crystal & space group & system & method & remark & result & lab value \\
\hline
tetragonal AlGaCu2Ca & I-4m2, No. 119 & - & DFT (PBEsol) & - & bulk resistivity × MFP, basal plane 8.033 10⁻¹⁶ Ω m²; c-axis resistivity–mean free path product 12.61 10⁻¹⁶ Ω m²; Hill-averaged Poisson ratio 0.315; longitudinal wave speed c_L in a polycrystal 4.952 km s⁻¹; polycrystalline shear wave velocity 2.572 km s⁻¹; Debye temperature from elastic constants 331.8 K & - \\
orthorhombic ordered NbAs0.125P0.875 & Cmm2, No. 35 & at 6 GPa & DFT (r2SCAN) & without LO-TO splitting & highest phonon wavenumber at q = 0 (without LO–TO splitting) 413 cm⁻¹ & - \\
monoclinic magnesium metasilicate & C2/m, No. 12 & - & hybrid DFT (HSE06) & - & calculated minimum vertical band gap 6.891 eV & MgSiO3 (enstatite, Pbca): band gap = 8.8 eV (300 K, normal-incidence specular reflectance) \\
ScBiSb2Se2Te4 & Pm & +1.5% biaxial strain in the (010) plane, other dimensions held & rVV10 & without LO-TO splitting & highest phonon wavenumber at q = 0 (without LO–TO splitting) 208 cm⁻¹ & - \\
ZrScV10 & C2/m & - & DFT (PBEsol) & - & average volume per atom 14.4 Å³ per atom & - \\
CsNaMg2AsP & Imm2 & - & SCAN+rVV10 & - & conduction-band effective mass 0.20 m₀ & - \\
trigonal cadmium selenide & P3_121, No. 152 & - & DFT (LDA) & - & calculated minimum vertical band gap 0.578 eV & CdSe (hexagonal, P63mc): band gap = 1.7 eV \\
orthorhombic Pb3SeTe2 & Immm, No. 71 & - & vdW-DF3-opt2 & - & ΔH_f -0.44 eV atom⁻¹ & - \\
hexagonal ordered Al0.5In0.5Ni & P6_3/mmc, No. 194 & - & DFT (PBEsol) & - & ΔH_f -0.37 eV atom⁻¹ & - \\
orthorhombic In3P2As & Pmm2, No. 25 & - & DFT (r2SCAN) & without LO-TO splitting & highest phonon wavenumber at q = 0 (without LO–TO splitting) 332 cm⁻¹ & - \\
Ti4NbWAl6 & C2/m & - & PET-OMat-S (machine-learned potential) & - & average volume per atom 16.1 Å³ per atom & - \\
In2Ga2AlAs5 & R3m & - & CAM-B3LYP+SOC & - & calculated minimum vertical band gap 2.839 eV & - \\
triclinic HHgCl3 & P-1, No. 2 & - & SCAN+rVV10 & - & ΔH_f -0.69 eV atom⁻¹ & - \\
orthorhombic InNaH4 & Cmcm, No. 63 & - & PET-OMat-S (machine-learned potential) & - & ΔH_f 0.01 eV atom⁻¹ & - \\
monoclinic ordered Sr2AsCl0.5Br0.5 & P2/m, No. 10 & +2% biaxial strain in the (100) plane & hybrid DFT (HSE06) & - & calculated energy gap 2.07 eV & - \\
orthorhombic SnAg2SSe2 & Cmc2_1, No. 36 & - & HISS & - & conduction-band effective mass 0.15 m₀ & - \\
SrAuZnSi2 & F222 & - & OFR2 & - & calculated energy gap 0.00 eV & - \\
orthorhombic W2HfN & Cmmm, No. 65 & - & HSE03 & - & wavenumber of the lowest-lying optical phonon at the Brillouin zone centre (negative if imaginary) 94.63 cm⁻¹ & - \\
ZnGa2S2Te2 & P1 & - & PET-MAD-S 1.6+D3(BJ) (machine-learned potential) & - & ΔH_f -0.69 eV atom⁻¹ & - \\
ScGaZnO4 & R3m & +1.5% biaxial strain in the (0001) plane, other dimensions held & r²SCAN+D3(BJ)-ATM & - & mean high-frequency relative permittivity 4.079; static refractive index n(0) averaged over directions 2.019; signed birefringence (n_ε − n_ω) -0.030 & - \\
tetragonal InBaLiSb2 & I-4m2, No. 119 & - & PET-OMat-S (machine-learned potential) & - & shear modulus (VRH average) 13.26 GPa; VRH-averaged elastic modulus E 34.96 GPa; C11 62.24 GPa; C12 14.14 GPa; C13 21.50 GPa; C33 49.92 GPa & - \\
tetragonal AgLi2PS4 & I-42m, No. 121 & - & optPBE-vdW & - & conduction-band effective mass 0.30 m₀ & - \\
monoclinic Ag2H6N2IBr & Pm, No. 6 & - & PET-MAD-S 1.6 (machine-learned potential) & - & bulk modulus K 10 GPa & - \\
trigonal Ge3S4Se2 & P3m1, No. 156 & - & HISS+SOC & - & calculated energy gap 0.65 eV & - \\